First-principles data

At the GGA-PBEsol level, PdMn2B [Cmcm, no. 63] (remark: not the ground state) shows an average volume per atom of 10.4 A^3/atom.